Simulation summary

freestanding ZrO2 membrane with (101) faces and 6 cation layers, derived from the tetragonal P42/nmc polymorph, indexed on a 3.6 × 3.6 × 5.2 Å cell, bare, doped with 2 In for Zr and 1 O vacancy per 45 Å² cell, dopants in the second cation layer | r2SCAN on r2SCAN+rVV10 geometries (remark: not checked against measurements) | In incorporation energy per In (bixbyite In2O3 in, monoclinic ZrO2 out) 0.241 eV per In | E_vac offset change vs. undoped film (dopant-side face − far face) -0.90 eV
freestanding 6-cation-layer (100) slab cleaved from bulk C2/m β-Ga2O3, indexed on a 12.2 × 3.0 × 5.8 Å cell, 2×1 cell, bare, doped with 1 In for Ga per 35 Å² cell, dopants in the middle layers | PBEsol on r2SCAN+rVV10 geometries (remark: not checked against measurements) | solution energy (taking up bixbyite In2O3 and giving off β-Ga2O3) 0.347 eV per In | abs. change in face-to-face E_vac offset (doped vs. undoped) 0.12 eV